DFT results

Formula & Space group & Functional & Formation energy [eV/atom] \\
\hline
Ag₂TiBr₆ & R3̄ & r2SCAN+rVV10 & -0.9 \\
Cs₂AlH₅ & P4/mmm & r²SCAN & -0.3 \\
SnMo6Se2S6 & R-3 & r²SCAN & -0.7 \\
PrOI & P4/nmm & rev-vdW-DF2 & -2.8 \\
Li₁₀Ge₅IrO₁₈ & C2 & r²SCAN & -1.9 \\
ScRh₂Be & Fm3̄m & r²SCAN & -0.7 \\
YCr2Si2C & P4/mmm & r²SCAN & -0.5 \\
RhNb3S6 & P6322 & LDA & -1.2 \\